Computed values

* bare Mo(110), MoCl5 adsorbed on a full inhibitor layer of hexanethiol (bound by HexSH → C6H13* + S* + ½ H2; 2.6 per nm²), less one molecule per cell,, 1.54 nm² cell: rev-vdW-DF2//r2SCAN+rVV10 (remark: not checked against measurements; its electronic state is in doubt) ΔE_ads for the molecularly adsorbed state (negative = stable) -5.90 eV
* β-Si3N4(0001) surface terminated with 6.0 OH nm⁻² and 6.0 NH nm⁻², bis(cyclopentadienyl)ruthenium adsorbed, 1.50 nm² supercell: r2SCAN+rVV10 (remark: not checked against measurements; the slab has a lower form) ΔE_ads for the molecularly adsorbed state (negative = stable) -0.68 eV